Computed values

Q: What does r2SCAN + T-matrix and Boltzmann transport give for a bismuth substitutional on carbon in β-SiC (+1 charge state, excluding phonon scattering by free carriers) (remark: this method missed its lab check on dopants that give free carriers; the defect's scattering is probably a little low; rough, as it's largely extrapolated to long waves)?
A: The κ_lat(300 K) at a defect concentration of 1×10²¹ cm⁻³ is 38.4 W m⁻¹ K⁻¹.